zirconium boride [#191], Pt impurity, chemical potentials bounded by the elemental phases or spontaneous vacancy formation, competing compounds not considered
functional: optB86b-vdW on r2SCAN geometries
remark: the same calculation in r2SCAN missed its lab check; may not be converged with the cell's size; this route is in doubt
activation energy for Zr-vacancy-mediated diffusion at equilibrium under Zr-rich conditions, referenced to the most stable site: 12.78 eV
Q (V_Zr mechanism, equilibrium, B-rich, from the most stable site): 6.23 eV

zirconium(IV) carbide [#225], Os impurity, chemical potentials bounded by the elemental phases or spontaneous vacancy formation, competing compounds not considered
functional: PBEsol on r2SCAN geometries
remark: the same calculation in r2SCAN missed its lab check; this route is in doubt
activation energy for Zr-vacancy-mediated diffusion at equilibrium under Zr-rich conditions, referenced to the most stable site: 10.63 eV
Q (V_Zr mechanism, equilibrium, C-rich, from the most stable site): 9.67 eV

zirconium disilicide [#63], Au impurity, chemical potentials bounded by the elemental phases or spontaneous vacancy formation, competing compounds not considered
functional: PBEsol on r2SCAN geometries
remark: the same calculation in r2SCAN missed its lab check
activation energy for Zr-vacancy-mediated diffusion at equilibrium under Zr-rich conditions, referenced to the most stable site: 12.42 eV
Q (V_Si mechanism, equilibrium, Zr-rich, from the most stable site): 1.66 eV
Q (V_Zr mechanism, equilibrium, Si-rich, from the most stable site): 6.72 eV
activation energy for Si-vacancy-mediated diffusion at equilibrium under Si-rich conditions, referenced to the most stable site: 2.80 eV